Task: estimate the r2SCAN+SOC result for the Ta2W(001) surface (space group I4/mmm, No. 139) (14.6 Å thick layer).
Answer: workfunction 4.00 eV

Task: estimate the HSE06 result for a neutral vacant chlorine site in cesium hexachloroplumbate(IV) (space group P-3, No. 147) (simulation box of 27 atoms).
Answer: computed largest energy gap near the Fermi level 2.916 eV, computed HOMO-LUMO gap 0.810 eV, total spin moment m_s of the cell 1 μ_B and highest spin magnetic moment among all atomic sites 0.209 μ_B

Task: estimate the HSE06 result for the K3NiO2(100) surface (space group P4_2/mnm, No. 136) (9.0 Å thick layer).
Answer: highest spin magnetic moment among all atomic sites 0.936 μ_B

Q: What does HSE06 give for a neutral molybdenum antisite on the tungsten site (next to 7 Mo and 1 W) in W3Mo13 (space group Amm2, No. 38) (simulation box of 32 atoms)?
A: The average DOS within approximately ±0.4 eV of the Fermi level is 0.451 states/eV per atom.